Simulation summary

Ti4Rh4SnSb3 (P-43m), compare: mixture
functional: PBEsol
volume in PBEsol: 18.70 Å³ per atom
formation energy in PBEsol: -0.770 eV per atom

Zr2Zn3Al (R-3m), (02-21) surface
functional: r²SCAN
surface energy: 1.8 J/m²

Zr2MoPd (Fm-3m)
functional: r²SCAN
net moment: 0.0 μB per atom

Cu11In9 (P2/m), (101) surface
functional: r²SCAN
work function: 4.4 eV